GeSi5W3 (#42)
functional: PBE
electronic DOS in a window of about ±0.2 eV centered on the Fermi energy: 0.110 states/eV per atom

Si4TaTi (#38)
functional: PBEsol
electronic DOS in a window of about ±0.4 eV centered on the Fermi energy: 0.403 states/eV per atom

ordered Sn0.2Si0.3Ge0.5C (#5)
functional: GFN1-xTB (tight binding)
isotropic shear modulus μ (Hill approximation): 107.5 GPa
E_Hill: 267.8 GPa
highest zone-center phonon frequency of the computed cell: 760.3 cm⁻¹
energy of mixing ΔE_mix (reference states: SnSi4C5 and SnGe4C5, both in space group I-4m2): -47.29 meV per atom
polycrystalline Poisson's ratio ν (Hill average): 0.246
empirically estimated Vickers hardness: 16.23 GPa

PdS2 (Pbca)
functional: revPBE
electronic DOS in a window of about ±0.4 eV centered on the Fermi energy: 0.217 states/eV per atom

ordered Hf0.25Ti0.75O2 (#3), F_O center (site 3 of 4), doped with 12.5% fluorine
functional: PBEsol
total spin magnetic moment of the cell: 1 μ_B
maximum local spin moment: 0.313 μ_B

chromium thiobromide (#59), V_Cr (q = 0) center, 36-site supercell, all Δμ = 0 relative to the elemental phases
functional: r2SCAN
remark: doubtful: it includes the strain energy of another functional's geometry
formation energy E_f: 5.0 eV

GaAlPSb (R3m)
functional: r2SCAN
electronic DOS in a window of about ±0.4 eV centered on the Fermi energy: 0.032 states/eV per atom

Ru2Si (#62), V_Ru (q = 0) center (site 2 of 2), supercell of 24 atoms
functional: PBEsol
electronic DOS in a window of about ±0.4 eV centered on the Fermi energy: 0.856 states/eV per atom